Q: What does HSE03 give for bismuth ruthenium iron oxide (Bi2RuFeO6) (C2/m)?
A: The largest spin moment on one atom is 4.190 μB.

Q: What does rSCAN give for NiAs-type MoN (+0.75% biaxial strain in the (11-20) plane)?
A: The density of states within about 0.2 eV of the Fermi level is 0.472 states/eV per atom and the mean Fermi velocity is 6.945 10⁵ m/s.

Q: What does PBEsol give for indium gallium phosphide (InGa2P3) (P3m1) (-2% uniaxial strain along [0001])?
A: The energy relative to the unstrained cell is 3.864 meV/atom and the uniaxial stress, positive in tension is -2.850 GPa.

Q: What does HSE06@PBE give for a two-dimensional crystal of Ba2SnGeS4?
A: The calculated band gap is 0.8 eV.